Simulation summary

Within r2SCAN, BaRu2P2 (I4/mmm) (remark: doubtful: it includes the strain energy of another functional's geometry) is found to have an E$_f$ of -1.06 eV/atom.